DFT results

| Compound | Case | Functional | Remark | Result |
|---|---|---|---|---|
| gas-phase reaction Al(N(CH3)2)2(dmap) → Al(CH3N(CH3)CH2CH(CH2)O)(N(CH3)2) + HN(CH3)2 | dmap: 1-dimethylamino-2-propoxide | rev-vdW-DF2//PBE0-D3(BJ) | not checked against measurements | molar reaction enthalpy at 298 K 195.5 kJ mol⁻¹ |
| the gas-phase protolysis Cu(iPr-amd) + HCOOH → Cu(HCOO) + HiPr-amd | HiPr-amd: N,N'-diisopropylacetamidine, iPr-amd: N,N'-diisopropylacetamidinate | PW6B95-D3(BJ)//ωB97X-D3(BJ) | the same calculation in ωB97M-V missed its lab check on transition metals' reaction enthalpies | ΔH of reaction at 298 K -27.5 kJ mol⁻¹ |
| gas-phase reaction Al(CH3)2Cp → AlCp + C2H6 | - | r²SCAN-D4//PBE0-D3(BJ) | not checked against measurements | molar reaction enthalpy at 298 K 67.8 kJ mol⁻¹ |
| gas-phase reaction cyclo[C(CH2CH3)(SiH3)CHCHCHCH] → cyclo[CH(CH2CH3)CHCHCHCH] + SiH2 | - | PBE0-D3(BJ) | not checked against measurements | molar reaction enthalpy at 298 K 258.1 kJ mol⁻¹; ΔrS at 298 K, 1 bar 167 J/(mol K) |
| gas-phase reaction CH3CHCHCCH → CH3CCCCH + H2 | - | optB88-vdW//PBE0-D3(BJ) | not checked against measurements | molar reaction enthalpy at 298 K 143.8 kJ mol⁻¹ |
| gas-phase reaction Si(NHEt)(OMe)3 → SiH(OMe)3 + HN=CHMe | - | ωB97M(2)//PBE0-D3(BJ) | not checked against measurements | enthalpy change of the reaction at 298 K 162.4 kJ mol⁻¹ |
| gas-phase ligand exchange between Zn(C2H5)2 and Si2H6 to form ZnH(C2H5) and CH3CH2SiH2SiH3 | - | r²SCAN-D4//ωB97X-D3(BJ) | not checked against measurements | ΔH of reaction at 298 K -21.1 kJ mol⁻¹ |
| gas-phase reaction SnH3(tBu) → SnH2 + isobutane | - | ωB97M-V//PBE0-D3(BJ) | not checked against measurements | enthalpy change of the reaction at 298 K 48.5 kJ mol⁻¹; Δ_rG (298 K, 1 bar) 2 kJ mol⁻¹; Δ_rG (500 K, 1 bar) -29 kJ mol⁻¹; Δ_rG (700 K, 1 bar) -58 kJ mol⁻¹ |
| gas-phase reaction Rh(MeCp)(chd) → Rh(chd) + MeCp | chd: 1,3-cyclohexadiene | CCSD(T)//PBE0-D3(BJ) | not checked against measurements; a structure keeps a stray imaginary mode | molar reaction enthalpy at 298 K 471.4 kJ mol⁻¹ |
| gas-phase reaction Ga(NEtMe) → Ga(NHMe) + C2H4 | - | PBE0-D3(BJ) | not checked against measurements | enthalpy change of the reaction at 298 K 96.8 kJ mol⁻¹; molar reaction entropy Δ_rS_m at 298 K and 1 bar 164 J/(mol K) |
| gas-phase ligand exchange between VOCl3 and Si2H6 to form VH(O)Cl2 and SiH3SiH2Cl | - | PBE0-D3(BJ)//ωB97X-D3(BJ) | not checked against measurements | ΔH of reaction at 298 K 50.0 kJ mol⁻¹ |
| gas-phase reaction Al(CH3)BrCl → AlBr + CH3Cl | - | r²SCAN+rVV10//PBE0-D3(BJ) | not checked against measurements | molar reaction enthalpy at 298 K 313.1 kJ mol⁻¹ |
| gas-phase reaction BiH2(OiPr) → BiH + iPrOH | - | ωB97M-V//PBE0-D3(BJ) | not checked against measurements; spin-orbit coupling is treated only roughly | enthalpy change of the reaction at 298 K -1.7 kJ mol⁻¹; Δ_rG (298 K, 1 bar) -43 kJ mol⁻¹; Δ_rG (500 K, 1 bar) -72 kJ mol⁻¹; Δ_rG (700 K, 1 bar) -101 kJ mol⁻¹ |
| gas-phase silylation reaction WOCl4 + SiH2Cl2 → WO(SiHCl2)Cl3 + HCl | - | CCSD(T)//ωB97X-D3(BJ) | not checked against measurements | ΔH of reaction at 298 K 62.6 kJ mol⁻¹ |
| the gas-phase addition WO2Cl2 + N2H4 → WO(NH2NH)(OH)Cl2 | - | CCSD(T)//ωB97X-D3(BJ) | not checked against measurements | ΔH of reaction at 298 K -55.4 kJ mol⁻¹ |
| gas-phase formation of Mo(HCOO)Cl4 and HCl from MoCl5 and HCOOH by protonolysis | - | ωB97M-V//ωB97X-D3(BJ) (ωB97X-V for some structures) | this method missed its lab check on transition metals' reaction enthalpies | ΔH of reaction at 298 K -14.9 kJ mol⁻¹; Gibbs free energy of the products relative to the reactants at 100 °C and 1 bar -4.2 kJ mol⁻¹; Gibbs free energy of the products relative to the reactants at 200 °C and 1 bar -1.7 kJ mol⁻¹; Gibbs free energy of the products relative to the reactants at 300 °C and 1 bar 0.6 kJ mol⁻¹; Gibbs free energy of the products relative to the reactants at 400 °C and 1 bar 2.7 kJ mol⁻¹ |